Computed values

Compound & Symmetry & System & Method & Remark & Result \\
\hline
A15 V$_{3}$Co & - & - & MS1 & - & density of states within about 0.4 eV of the Fermi energy 0.931 states/eV per atom \\
LaSnSe & I4/mmm & neutral Sn vacancy, 30-atom cell, from the pure elements & PET-MAD-S 1.6 (machine-learned potential) & - & E$_{form}$ 1.2 eV \\
ZrTaV$_{2}$Ge$_{2}$ & P4mm & substitutional Hf impurity at the Zr site (Hf$_\text{Zr}$), 1 in 4 & mBEEF & doubtful: it includes the strain energy of another functional's geometry & substitutional energy 0.2 eV \\
YNb$_{2}$Pd$_{9}$ & I4/mmm & substitutional Co impurity at the Pd site (Co$_\text{Pd}$) (site 1 of 4), 1 in 18 & r2SCAN & - & a-axis lattice constant 3.962 Å; c-axis lattice parameter 24.27 Å; doped-site bond distance d$_{avg}$, averaged over the 12 nearest neighbours 2.887 Å; change in cell volume per atom -0.663 % \\